Simulation summary

Calculations on Nb₃Mo₃Al₂ (space group R32, #155) (constrained to the W₃Mo₃Al₂ lattice) with GGA-PBEsol yield an electronic density of states near the Fermi level (within about 0.2 eV) of 0.875 states/eV per atom.
Calculations on Sn₅Si₃ (space group Cm, #8) with HSE yield a V/N of 29 Å³/atom.
Calculations on HfTi2SiC4 (space group P3m1) with optB88-vdW yield a mh* (harmonic average over directions) of 1.225 m_e.
With r2SCAN+SOC, we obtain for Hg₃AsClI₂ (space group Pm, #6) a CBM effective mass of 0.10 m_e.